* vacancy-ordered double perovskite PtCs2I6, +0.75% biaxial strain in the (111) plane: DFT (PBEsol) electron effective mass 0.33 m0
* Nb4CdCaO12 [C2/m, no. 12], -1.5% uniaxial strain along [010], other dimensions held: DFT (PBEsol) electron effective mass 1.40 m0
* C4H12F4O2S2Pb2 [P-1], at 4.5 GPa: r²SCAN+rVV10+SOC electron effective mass 1.95 m0
* Rb2CaMgSb2 [P-4m2], -1% uniaxial strain along [001]: hybrid DFT (HSE06) electron effective mass 0.17 m0
* SnHf3O8 [P-4m2, no. 115]: SCAN electron effective mass 0.46 m0
* ZnSn3Mg2O6 [Pm, no. 6]: DFT (r2SCAN) electron effective mass 0.50 m0
* PbMg2H6 [P-31m, no. 162]: DFT (r2SCAN) electron effective mass 0.31 m0
* WSe2 [P-6m2, no. 187], at 1 GPa: rev-vdW-DF2 electron effective mass 0.48 m0
* ZnGaAlS4 [I-4], +2.4% biaxial strain in the (001) plane: DFT (r2SCAN) electron effective mass 0.27 m0
* Sn5Ge3O8 [P4mm], +2.4% biaxial strain in the (001) plane: LAK electron effective mass 0.29 m0
* Y2MnS4 [Fd-3m]: DFT-LDA electron effective mass 0.17 m0
* TaCdNO2 [P4mm, no. 99]: SCAN electron effective mass 0.33 m0
* SnZn2SiO6 [R3, no. 146]: OFR2 electron effective mass 0.24 m0
* wurtzite MgTe: HSE03 electron effective mass 0.18 m0
* C10H9BrClNO2 [P21, no. 4], at 2 GPa: r²SCAN+rVV10+SOC electron effective mass 2.97 m0
* TlSeS [P21/c, no. 14]: DFT (PBEsol) electron effective mass 0.81 m0